1. W3Ti2Ta3 (#71), -0.8% uniaxial strain along [001]: r²SCAN calculated energy band gap 0.00 eV